Simulation summary

optB88-vdW//rev-vdW-DF2 run on SiH3N(CH3)2* → SiH2N(CH3)2* + H* on Si-terminated C54-TiSi2(111) with preadsorbed CH3 at 8.8 nm⁻², 1.36 nm² cell (remark: the same calculation in rev-vdW-DF2 missed its lab check on clean surfaces' barriers; the barrier may be far too high, as the path may not begin at the reactant's lowest pose; the surface itself rearranges; the layer rearranges into a higher form than its reference, and a lower one may exist; may include a further rebuilding of the surface) finished: transition-state energy referenced to the vapor-phase reactant = 0.81 eV